DFT results

* clean Si(001)-2×1, with its top layer of P, neutral N atom on Si's site, 2.36 nm² cell: HSE06-D3(BJ)//r2SCAN+rVV10 (remark: r2SCAN+rVV10 missed its lab check; includes a rearrangement of the surface) segregation energy from the ninth to the fourth atomic layer (between the dimer rows), negative if favourable 0.38 eV, segregation energy to the 4th atomic layer from the 9th, under a dimer row (negative = energetically favored) -0.44 eV, E$_{seg}$(9→6), negative = favourable 0.04 eV